DFT results

| crystal | symmetry | case | method | remark | result | experiment |
|---|---|---|---|---|---|---|
| Zn₂Fe | Cmcm | - | HSE | - | computed band gap Eg 0.0 eV | - |
| AlAgLa₄ | P4/mmm | - | HSE03 | - | average DOS within approximately ±0.4 eV of the Fermi level 1.031 states/eV per atom | - |
| InCuAu₃ | P2₁/c | - | r²SCAN | - | lattice parameter along the a axis 7.324 Å; cell parameter along the b axis 5.601 Å; lattice parameter c 8.780 Å; ρ 14.86 g/cm³; mean nearest-neighbour distance 2.688 Å; β angle of the conventional unit cell 107.3 deg | - |
| ZnMoZrHf | F-43m | neutral vacant Mo site, 32-atom cell | r²SCAN | - | average outward relaxation of the first-neighbor shell around the defect -0.042 Å; displacement d_max of the most displaced host atom 0.061 Å | - |
| plutonium dodecaboride (PuB₁₂) | Fm-3m | (001) slab, 3.7 Å film | PBEsol+SOC | - | work function 5.8 eV | - |
| Pd₅Zr₃ | P4/mmm | - | GGA-PBEsol | - | incompressibility 167 GPa | - |
| Ga₂In₃N₅ | Imm2 | neutral Ga antisite on the In site (site 1 of 2), 30-atom cell | RS-DDH | - | computed largest energy gap near the Fermi level 1.117 eV; computed energy gap between occupied and unoccupied states 1.117 eV | - |
| Al₁₂Ga₃Zn | P4/mmm | neutral Al antisite on the Ga site (site 1 of 2), 32-atom cell, from the pure elements | HSE | doubtful: it includes the strain energy of another functional's geometry | formation energy -0.2 eV | - |
| AgSr₄(001) slab | I4/m | 6.0 Å film | rev-vdW-DF2 | doubtful | average DOS within approximately ±0.2 eV of the Fermi level 1.204 states/eV per atom | - |
| SnHfS₃Te | P3m1 | As replacing S (site 2 of 3), 1 in 12 | GGA-PBEsol | - | average DOS within approximately ±0.4 eV of the Fermi level 0.273 states/eV per atom | - |
| NiAs-type BaO | P63/mmc | (10-10) surface, 6.5 Å film | HISS | - | conduction band minimum below the vacuum level 0.6 eV | BaO (Fm-3m): electron affinity = 1.3 eV |
| NbTiCAs | P-3m1 | neutral Nb antisite on the As site, 32-atom cell | r²SCAN | - | average DOS within approximately ±0.4 eV of the Fermi level 0.359 states/eV per atom | - |
| iron trigallide (FeGa₃) | P4₂/mnm | Li replacing Ga (3-fold site), 1 in 24 | PBEsol+DMFT | - | maximum long-time d-shell magnetic moment in the paramagnetic phase 0.599 μB; largest instantaneous d-shell moment m_inst 1.760 μB | - |
| HfTiNbTe6 | Cm | - | r²SCAN+D3(BJ) | - | E_f -0.7 eV atom⁻¹ | - |
| L12 Cu₃Pt(111) slab | - | 8.5 Å film | PET-MAD-S 1.6 (machine-learned potential) | - | specific surface energy 1.7 J/m2 | - |
| Sr2MgIr4Ge3 | P-4m2 | Zn substituting for Mg, 1 in 4 | HSE | - | average DOS within approximately ±0.4 eV of the Fermi level 0.294 states/eV per atom | - |